First-principles data

[PET-OMat-S (machine-learned potential)] C3In4N in Pm-3m: bulk modulus K = 136 GPa
[LDA] Sn in Pm-3m (remark: doubtful): average Fermi velocity = 13.49 10⁵ m/s
[PBEsol] Al2InGaO6 in P-3m1: formation energy per atom = -2.42 eV/atom
[PBE] ordered CdSe0.5Te0.5 in P-4m2: Voigt–Reuss–Hill shear modulus = 13.58 GPa, Young's modulus E in the Hill approximation = 36.59 GPa, elastic tensor component C11 = 62.60 GPa, elastic tensor component C12 = 23.43 GPa, elastic tensor component C13 = 34.29 GPa
[MACE-MPA-0 (machine-learned potential)] CoMnOS in Cm (remark: doubtful: it relaxed to a cell whose proportions differ from the given one's by over 8%): Debye temperature from elastic constants = 241.0 K
[LAK] WSe2 (tungsten diselenide), free-standing 2D crystal: in-plane ⟨Y2D⟩ = 120.2 N/m
[LDA] monoclinic InSe in C2/m: average volume per atom = 24.6 A^3/atom
[SevenNet-l3i5+D3(BJ) (machine-learned potential)] Cs3O8Ta in I-42m: formation energy per atom = -1.50 eV/atom